AMSET without the carriers' screening of phonons (r²SCAN's bands fitted to HSE06's, with spin-orbit coupling) gives YCuTe2 (P2/m) a ratio of POP to total scattering rate for electrons in the pristine crystal at T = 600 K of 98 %, a ratio of the maximum n-type power factor along the best axis to the worst-axis power factor at the same carrier concentration (AMSET, 600 K) of 6.7, an AMSET power factor at 600 K and optimal electron doping along the most favourable axis of 12.0 μW/(cm K²), a σ (AMSET, n_e = 10¹⁹ cm⁻³, T = 600 K) of 62 S/cm and an AMSET-calculated mobility at 600 K for an electron concentration of 10¹⁹ cm⁻³ of 39 cm²/(V s). AMSET without the carriers' screening of phonons (r²SCAN's bands fitted to HSE06's, with spin-orbit coupling) gives tetragonal Al₂SiTe (I-42d) a ratio of POP to total scattering rate for electrons in the pristine crystal at T = 600 K of 88 %, a ratio of the maximum n-type power factor along the best axis to the worst-axis power factor at the same carrier concentration (AMSET, 600 K) of 2.0, an AMSET power factor at 600 K and optimal electron doping along the most favourable axis of 34.5 μW/(cm K²), a σ (AMSET, n_e = 10¹⁹ cm⁻³, T = 600 K) of 88 S/cm and an AMSET-calculated mobility at 600 K for an electron concentration of 10¹⁹ cm⁻³ of 55 cm²/(V s). AMSET without the carriers' screening of phonons (r²SCAN's bands fitted to HSE06's, with spin-orbit coupling) gives triclinic BiZn₂VO₆ (P-1) a ratio of POP to total scattering rate for electrons in the pristine crystal at T = 600 K of 99 %, a ratio of the maximum n-type power factor along the best axis to the worst-axis power factor at the same carrier concentration (AMSET, 600 K) of 4.2, an AMSET power factor at 600 K and optimal electron doping along the most favourable axis of 3.3 μW/(cm K²), a σ (AMSET, n_e = 10¹⁹ cm⁻³, T = 600 K) of 1 S/cm and an AMSET-calculated mobility at 600 K for an electron concentration of 10¹⁹ cm⁻³ of 0.0 cm²/(V s). AMSET without the carriers' screening of phonons (r²SCAN's bands fitted to HSE06's, with spin-orbit coupling) predicts that monoclinic Ca₃Al₂P₄ (C2/c) has a ratio of POP to total scattering rate for electrons in the pristine crystal at T = 600 K of 97 %, a ratio of the maximum n-type power factor along the best axis to the worst-axis power factor at the same carrier concentration (AMSET, 600 K) of 2.5, an AMSET power factor at 600 K and optimal electron doping along the most favourable axis of 9.7 μW/(cm K²), a σ (AMSET, n_e = 10¹⁹ cm⁻³, T = 600 K) of 15 S/cm and an AMSET-calculated mobility at 600 K for an electron concentration of 10¹⁹ cm⁻³ of 9 cm²/(V s).